Calculated properties

Within PBEsol, a Mg-for-Ge substitution (Mg_Ge) in ordered Si0.5Ge0.5 (R-3m) (1-in-14 replacement) is found to have a substitution energy E_sub of 1.71 eV.

Within PBEsol, InGa2Al3PN5 (Cm) is found to have a ρ of 4.647 g/cm^3, a ⟨d_NN⟩ of 1.973 angstrom, a length of lattice vector a of 17.34 angstrom, a lattice constant b of 3.306 angstrom, a c of 5.749 angstrom and a β (conventional cell) of 108.9 degrees.

Within LDA, a Se-for-As substitution (Se_As) in ordered AlP0.8As0.2 (R3m) (1-in-4 replacement) is found to have a calculated width of the largest electronic gap close to E_F of 1.279 eV and a calculated highest occupied to lowest unoccupied eigenvalue gap of 0.000 eV.

A neutral missing O atom (v_O) (next to 1 Ti) in tetragonal barium metatitanate (30-atom supercell) was studied in PBEsol (remark: doubtful: the moment doesn't fit the electron count, so bands are partly filled on this k-mesh), where its cell spin magnetic moment equals 1.141 μ_B and its maximum local spin moment equals 0.087 μ_B.